First-principles data

WC gives Mg3SSeTe (P3m1) (at 0.5 GPa) a reciprocal of the direction-averaged inverse hole effective mass of 0.462 m0.
AM05 gives TiSiO4 (F-43m) (remark: doubtful) a reciprocal of the direction-averaged inverse hole effective mass of 1.642 m0.
LDA gives Cs2SnGeBr6 (P4/m) (+1.6% biaxial strain in the (100) plane) (remark: doubtful: the gap is so narrow that the bands may be inverted) a reciprocal of the direction-averaged inverse hole effective mass of 0.044 m0.
PBE+D3(BJ) predicts that Cs2CdTe2O6 (R-3m) (remark: doubtful) has a reciprocal of the direction-averaged inverse hole effective mass of 2.668 m0.